HSE06 on r2SCAN geometries gives a Zn atom (bonded to 4 O at 1.93 to 2.34 Å) in non-crystalline In-Zn oxide of metal composition In:Zn = 1:3 (defect-free, quenched sample 2) (remark: such values missed their lab check; a learned potential made the glass) a QCC C_Q for Zn-67 of 45.2 MHz.
r2SCAN gives a Zn atom (bonded to 4 O; 3.39 Å from the defect) at an O vacancy holding one H (charge +1; as H on metal; the missing O was bonded to 1 In, 1 Ga and 2 Zn; nearest metals Zn at 2.0 Å, Zn at 2.0 Å, In at 2.2 Å, Ga at 2.5 Å and Zn at 3.4 Å) in amorphous In-Ga-Zn-O (In:Ga:Zn = 1:1:2) (remark: such values missed their lab check; a learned potential made the glass) a QCC C_Q for Zn-67 of -24.2 MHz and a quadrupolar asymmetry parameter ηQ of 0.65.
HSE06 on r2SCAN geometries gives a Zn atom (bonded to 4 O; to 5 O without the defect; 2.53 Å from the defect) at an O vacancy (charge +2; the missing O was bonded to 3 In and 2 Zn; nearest metals In at 2.0 Å, In at 2.4 Å, Zn at 2.5 Å, Zn at 2.7 Å and In at 2.7 Å) in amorphous In-Zn oxide (In:Zn = 1:1) (remark: such values missed their lab check; a learned potential made the glass) a QCC C_Q for Zn-67 of 12.1 MHz.
LAK on r2SCAN geometries predicts that a Zn atom (bonded to 4 O; 3.86 Å from the defect) at an O vacancy holding one H (charge +1; as H on metal; the missing O was bonded to 2 Ga and 2 Zn; nearest metals Zn at 1.6 Å, Zn at 2.2 Å, Ga at 2.3 Å, Ga at 2.6 Å and Ga at 3.5 Å) in InGaZnO4 quenched into the amorphous state at 3 K ps⁻¹ (remark: such values missed their lab check; a learned potential made the glass) has a QCC C_Q for Zn-67 of 28.9 MHz.
LAK on r2SCAN geometries predicts that a Zn atom (bonded to 4 O; 3.62 Å from the defect) at an O vacancy holding one H (charge +1; as H on metal; the missing O was bonded to 1 Ga and 3 Zn; nearest metals Ga at 1.7 Å, Zn at 2.1 Å, Zn at 2.1 Å, Zn at 2.3 Å and Ga at 3.0 Å) in amorphous In-Ga-Zn-O (In:Ga:Zn = 1:3:2) (remark: such values missed their lab check; a learned potential made the glass) has a QCC C_Q for Zn-67 of -20.0 MHz.
LAK on r2SCAN geometries gives a Zn atom (bonded to 4 O; 3.64 Å from the defect) at an O vacancy (charge +2; the missing O was bonded to 3 Ga; nearest metals Ga at 2.4 Å, Ga at 2.5 Å, Ga at 2.6 Å, Ga at 2.8 Å and Zn at 3.0 Å) in non-crystalline Ga-Zn oxide of metal composition Ga:Zn = 2:1 (remark: such values missed their lab check; a learned potential made the glass; includes a lasting rearrangement of the glass) a QCC C_Q for Zn-67 of 28.2 MHz.
HSE06 on r2SCAN geometries gives a Zn atom (bonded to 4 O; 2.05 Å from the defect) at an O vacancy holding one H (charge -1; as H on metal; the missing O was bonded to 2 Ga and 2 Zn; nearest metals Ga at 1.3 Å, Zn at 1.8 Å, Zn at 2.0 Å, Zn at 3.1 Å and Ga at 3.6 Å) in amorphous In-Ga-Zn-O (In:Ga:Zn = 1:3:6) (remark: such values missed their lab check; a learned potential made the glass; metals trap two of the electrons, and in HSE06 such forms are almost never as stable as charge +1; includes a lasting rearrangement of the glass; the sign means little, as η is near 1) a QCC C_Q for Zn-67 of 19.8 MHz.
r2SCAN predicts that a Zn atom (bonded to 4 O; 3.42 Å from the defect) at an O vacancy holding one H (charge +1; as H on metal; the missing O was bonded to 1 In, 1 Ga and 2 Zn; nearest metals Ga at 1.9 Å, Zn at 2.0 Å, In at 2.5 Å, Zn at 2.6 Å and Zn at 3.3 Å) in amorphous In-Ga-Zn-O (In:Ga:Zn = 1:1:4) (remark: such values missed their lab check; a learned potential made the glass) has a QCC C_Q for Zn-67 of -19.8 MHz and a quadrupolar asymmetry parameter ηQ of 0.64.
LAK on r2SCAN geometries gives a Zn atom (bonded to 4 O; 3.44 Å from the defect) at an O vacancy holding one H (charge -1; as H on metal; the missing O was bonded to 1 In, 1 Ga and 2 Zn; nearest metals Zn at 2.0 Å, In at 2.1 Å, Zn at 2.3 Å, Ga at 2.4 Å and Zn at 2.9 Å) in amorphous In-Ga-Zn-O (In:Ga:Zn = 5:1:6) (remark: such values missed their lab check; a learned potential made the glass; it may ionize in a larger cell; metals trap two of the electrons, and in HSE06 such forms are almost never as stable as charge +1; the sign means little, as η is near 1) a QCC C_Q for Zn-67 of 25.4 MHz.
LAK on r2SCAN geometries gives a Zn atom (bonded to 3 O; to 4 O without the defect; 1.73 Å from the defect) at an O vacancy (charge 0; the missing O was bonded to 1 Ga and 2 Zn; nearest metals Ga at 1.6 Å, Zn at 1.7 Å, Zn at 1.7 Å, Zn at 3.0 Å and Zn at 3.2 Å) in amorphous In-Ga-Zn-O (In:Ga:Zn = 5:1:3) (remark: such values missed their lab check; a learned potential made the glass; the sign means little, as η is near 1) a QCC C_Q for Zn-67 of 9.8 MHz.
LAK on r2SCAN geometries gives a Zn atom (neighbours O at 1.99, 2.06, 2.09 and 2.44 Å; H at 1.71 Å; nearest metal Zn at 2.85 Å; 1.71 Å from the defect) at interstitial H (charge -1; as H on metal; nearest metals Zn at 1.7 Å, In at 1.9 Å, In at 2.8 Å, Zn at 3.0 Å and Zn at 3.2 Å) in amorphous In-Ga-Zn-O (In:Ga:Zn = 3:1:2) (remark: such values missed their lab check; a learned potential made the glass; usually not the lowest form at this charge; includes a lasting rearrangement of the glass) a QCC C_Q for Zn-67 of -13.5 MHz and a quadrupolar asymmetry parameter ηQ of 0.13.
LAK on r2SCAN geometries predicts that a Zn atom (bonded to 4 O; 2.31 Å from the defect) at interstitial H (charge +1; as a hydroxyl; nearest metals Zn at 2.2 Å, Zn at 2.3 Å, In at 2.7 Å, In at 2.7 Å and In at 2.8 Å) in amorphous In-Ga-Zn-O (In:Ga:Zn = 4:1:1) (remark: such values missed their lab check; a learned potential made the glass; includes a lasting rearrangement of the glass; the sign means little, as η is near 1) has a QCC C_Q for Zn-67 of -17.2 MHz.
LAK on r2SCAN geometries gives a Zn atom (bonded to 5 O; 3.99 Å from the defect) at an O vacancy (charge +2; the missing O was bonded to 4 Ga; nearest metals Ga at 1.9 Å, Ga at 2.1 Å, Ga at 2.2 Å, Ga at 2.4 Å and Ga at 3.6 Å) in non-crystalline Ga-Zn oxide of metal composition Ga:Zn = 5:1 (remark: such values missed their lab check; a learned potential made the glass) a QCC C_Q for Zn-67 of 33.9 MHz.
LAK on r2SCAN geometries gives a Zn atom (bonded to 4 O; 2.49 Å from the defect) at interstitial H (charge +1; as a hydroxyl; nearest metals Zn at 2.3 Å, Zn at 2.4 Å, Zn at 2.5 Å, Zn at 2.8 Å and Zn at 3.2 Å) in non-crystalline Ga-Zn oxide of metal composition Ga:Zn = 1:1 (remark: such values missed their lab check; a learned potential made the glass) a QCC C_Q for Zn-67 of -8.0 MHz.
r2SCAN gives a Zn atom (with a share of the trapped electrons; neighbours O at 1.98, 2.00 and 2.13 Å; nearest metal Zn at 2.56 Å; 1.74 Å from the defect) at an O vacancy (charge 0; the missing O was bonded to 4 Zn; nearest metals Zn at 1.7 Å, Zn at 1.9 Å, Zn at 2.1 Å, Zn at 2.8 Å and Zn at 2.9 Å) in non-crystalline In-Zn oxide of metal composition In:Zn = 1:5 (remark: such values missed their lab check; a learned potential made the glass; it may ionize in a larger cell) a QCC C_Q for Zn-67 of 11.1 MHz and a quadrupolar asymmetry parameter ηQ of 0.12.
LAK on r2SCAN geometries gives a Zn atom (bonded to 6 O; 2.50 Å from the defect) at interstitial H (charge -1; as a hydroxyl; nearest metals Zn at 2.5 Å, Zn at 2.5 Å, Zn at 2.6 Å, In at 2.7 Å and In at 2.7 Å) in amorphous In-Ga-Zn-O (In:Ga:Zn = 2:1:3) (remark: such values missed their lab check; a learned potential made the glass; metals trap two of the electrons, and in HSE06 such forms are almost never as stable as charge +1; includes a lasting rearrangement of the glass) a QCC C_Q for Zn-67 of -11.5 MHz.
HSE06 on r2SCAN geometries gives a Zn atom (bonded to 3 O; to 4 O without the defect; 2.44 Å from the defect) at an O vacancy (charge +2; the missing O was bonded to 1 In and 2 Zn; nearest metals In at 2.4 Å, Zn at 2.4 Å, Zn at 2.7 Å, In at 3.6 Å and In at 3.7 Å) in amorphous In-Zn oxide (In:Zn = 5:1) (remark: such values missed their lab check; a learned potential made the glass) a QCC C_Q for Zn-67 of 51.3 MHz.
HSE06 on r2SCAN geometries predicts that a Zn atom (bonded to 4 O; 3.22 Å from the defect) at an O vacancy holding two H (charge 0; as two H on metals; the missing O was bonded to 2 In and 2 Zn; nearest metals Zn at 2.0 Å, In at 2.1 Å, In at 2.2 Å, Zn at 2.5 Å and Zn at 3.4 Å) in amorphous In-Ga-Zn-O (In:Ga:Zn = 2:1:1) (remark: such values missed their lab check; a learned potential made the glass) has a QCC C_Q for Zn-67 of 15.1 MHz.
r2SCAN with semicore states gives a Zn atom (bonded to 4 O at 1.95 to 2.08 Å) in amorphous In-Ga-Zn-O (In:Ga:Zn = 2:2:1) (defect-free, quenched sample 1) (remark: such values missed their lab check; a learned potential made the glass) a QCC C_Q for Zn-67 of 29.2 MHz.
r2SCAN with semicore states predicts that a Zn atom (bonded to 4 O at 1.95 to 2.05 Å) in amorphous In-Zn oxide (In:Zn = 1:2) (defect-free, quenched sample 1) (remark: such values missed their lab check; a learned potential made the glass) has a QCC C_Q for Zn-67 of 19.4 MHz.
r2SCAN with semicore states gives a Zn atom (bonded to 4 O at 1.89 to 2.07 Å) in amorphous In-Ga-Zn-O (In:Ga:Zn = 4:2:3) (defect-free, quenched sample 3) (remark: such values missed their lab check; a learned potential made the glass) a QCC C_Q for Zn-67 of -22.8 MHz.
LAK on r2SCAN geometries predicts that a Zn atom (bonded to 4 O; to 3 O without the defect; 3.09 Å from the defect) at interstitial H (charge -1; as a hydroxyl; nearest metals Zn at 2.5 Å, Zn at 2.5 Å, Zn at 2.6 Å, Zn at 2.6 Å and Zn at 3.1 Å) in non-crystalline Ga-Zn oxide of metal composition Ga:Zn = 1:5 (remark: such values missed their lab check; a learned potential made the glass; metals trap two of the electrons, and in HSE06 such forms are almost never as stable as charge +1; includes a lasting rearrangement of the glass) has a QCC C_Q for Zn-67 of -19.3 MHz.
r2SCAN predicts that a Zn atom (neighbours O at 1.85, 1.94 and 2.09 Å; H at 1.83 Å; nearest metal Zn at 2.69 Å; 1.83 Å from the defect) at an O vacancy holding two H (charge +2; as one H on metal and a hydroxyl; the missing O was bonded to 1 Ga and 3 Zn; nearest metals Ga at 1.9 Å, Zn at 1.9 Å, Zn at 2.1 Å, Zn at 2.8 Å and Zn at 3.3 Å) in non-crystalline Ga-Zn oxide of metal composition Ga:Zn = 1:2 (remark: such values missed their lab check; a learned potential made the glass) has a QCC C_Q for Zn-67 of -35.4 MHz and a quadrupolar asymmetry parameter ηQ of 0.40.